Computed values

Q: What does PBEsol with spin–orbit coupling give for WTa$_3$ [P4/mmm, No. 123]?
A: The phonon cutoff energy is 23 meV.

Task: estimate the r²SCAN result for GeTa$_2$O$_6$ [Cc, No. 9].
Answer: C$_{44}$ 119 GPa, C$_{55}$ 56.9 GPa, C$_{66}$ 63.9 GPa, C$_{15}$ 13.2 GPa, C$_{25}$ 9.5 GPa and C$_{35}$ 18.2 GPa

Q: What does r²SCAN give for KAu2O4 [I41/a]?
A: The √⟨u²⟩ per Cartesian component for K at 0 K is 0.060 Å, the √⟨u²⟩ per Cartesian component for Au at 0 K is 0.030 Å and the √⟨u²⟩ per Cartesian component for O at 0 K is 0.058 Å.

Q: What does r²SCAN+rVV10 give for ordered MgTe$_{0.5}$S$_{0.5}$ [I$\bar{4}$2d, No. 122]?
A: The vibrational Helmholtz energy A$_{vib}$ at 50 K is 37 meV atom⁻¹, the vibrational Helmholtz energy A$_{vib}$ at 100 K is 33 meV atom⁻¹, the vibrational Helmholtz energy A$_{vib}$ at 200 K is 15 meV atom⁻¹, the vibrational Helmholtz energy A$_{vib}$ at 298 K is -12 meV atom⁻¹, the vibrational Helmholtz energy A$_{vib}$ at 600 K is -139 meV atom⁻¹ and the vibrational Helmholtz energy A$_{vib}$ at 1000 K is -366 meV atom⁻¹.

Task: estimate the r²SCAN with spin–orbit coupling result for free carriers (electrons) in GaLuO$_3$ [P6$_3$/mmc, No. 194].
Answer: maximum power factor per unit relaxation time (PF/τ) at 300 K 2.3 ×10¹⁰ W/(m K² s), maximum power factor per unit relaxation time (PF/τ) at 600 K 6.6 ×10¹⁰ W/(m K² s) and maximum power factor per unit relaxation time (PF/τ) at 900 K 13 ×10¹⁰ W/(m K² s)

Task: estimate the HSE06 result for Ca2MgN2 [P21/c].
Answer: ε$_{inf}$ 5.13, n 2.27, birefringence magnitude 0.127, sub-bandgap reflectance 0.150 and α$_e$ 10.8 Å³ per formula unit

Q: What does r²SCAN give for Li8PuO6 [R-3] (at 300 K)?
A: The median mean free path of heat-carrying phonons is 35 nm, the v$_{median}$ of heat-carrying phonons is 3.4 km s⁻¹ and the median τ of heat-carrying phonons is 8.1 ps.

Task: estimate the r²SCAN result for In2Sn2O7 [Fd-3m].
Answer: theoretical smallest direct gap 1.08 eV and theoretical band gap with SOC 1.07 eV